When Ba4Hf3O12Sn (space group P4/mmm, No. 123) is calculated with r2SCAN-L, the volume is 14.4 Å³/atom.

We ran r2SCAN on Mg3Y3ZnSi2 (space group P-62m) and found that its volume is 21.6 Å³/atom.

When Ga3Ti2Zn (space group R-3m, No. 166) is calculated with rev-vdW-DF2, the volume is 15.2 Å³/atom.

We ran SevenNet-l3i5 (machine-learned potential) on AuFRb2 (space group R-3m, No. 166) and found that its volume is 33.8 Å³/atom.